Calculated properties

RuLaAsF (P4/nmm, no. 129)
functional: r²SCAN
quadrupole coupling size (Ru): 19.7 MHz
highest NQR line (Ru): 5.92 MHz
field gradient Vzz (As): -4.38 ×10²¹ V/m²
field gradient's asymmetry (As): 0.00
quadrupole coupling size (As): 32.9 MHz
highest NQR line (As): 16.5 MHz

TlInGeCl6 (P312)
functional: r²SCAN+rVV10
quadrupole coupling size (Cl): 19.4 MHz
highest NQR line (Cl): 10.7 MHz

ZnAuTi (P6̄2m, no. 189)
functional: r²SCAN
quadrupole coupling size (Zn): 9.45 MHz
highest NQR line (Zn): 2.83 MHz

CeScGe (I4/mmm)
functional: r²SCAN
quadrupole coupling size (Ge): 4.41 MHz
highest NQR line (Ge): 0.735 MHz

Mg2SbN (P63/mmc)
functional: r²SCAN
quadrupole coupling size (Sb): 688 MHz
highest NQR line (Sb): 207 MHz
field gradient Vzz (N): 2.17 ×10²¹ V/m²
field gradient's asymmetry (N): 0.00
quadrupole coupling size (N): 1.07 MHz
highest NQR line (N): 0.806 MHz

InZn₂Sr₂ (C2/c, no. 15)
functional: r²SCAN
quadrupole coupling size (Zn): 7.07 MHz
highest NQR line (Zn): 2.04 MHz
field gradient Vzz (In): -1.03 ×10²¹ V/m²
field gradient's asymmetry (In): 0.00
quadrupole coupling size (In): 19.2 MHz
highest NQR line (In): 3.20 MHz

TiMg₁₄CaO₁₆ (P4/mmm, no. 123)
functional: r²SCAN+U
quadrupole coupling size (Ti): 33.5 MHz
highest NQR line (Ti): 7.08 MHz

CuAgYTe₃ (P2₁/m, no. 11)
functional: r²SCAN+rVV10
quadrupole coupling size (Cu): 5.74 MHz
highest NQR line (Cu): 2.98 MHz